DFT results

According to MACE-MPA-0 (machine-learned potential), Hf2SnO6 (P-3m1, No. 164) has a formation energy from the elements of -2.97 eV atom⁻¹. According to GFN1-xTB (tight binding), Ga4InP4As (R3m) has a mean atomic volume of 23.2 Å³ per atom. According to PBEsol, Co2PtNi (C2/m, No. 12) has a formation energy from the elements of -0.02 eV atom⁻¹. According to HSE06, a freestanding sheet of LaTe3 (remark: doubtful: this k-mesh is coarse for a metal) has a vacuum work function of 5.82 eV. According to r2SCAN+SOC, W2NbCrN4 (P3m1, No. 156) has a DOS near EF (about ±0.4 eV) of 0.467 states/eV per atom. At the PBEsol level, Zn2As2O7 (C2/m, No. 12) shows a unit cell dimension a of 6.464 Å, a b-axis lattice constant of 8.590 Å, a c of 4.824 Å, a mass per unit volume of 4.981 g/cc, an average nearest-neighbor distance of 1.768 Å and a cell angle beta (conventional cell) of 102.2 degrees. According to PBEsol, Sr2HfSnO6 (P4/mmm, No. 123) (under 5 GPa) has a volumetric strain of -2.771 %. At the r2SCAN level, WO2 (R3m, No. 160) (remark: doubtful: it includes the strain energy of another functional's geometry) shows a relative energy E_rel (reference: P63/mmc structure) of 0.70 meV per atom.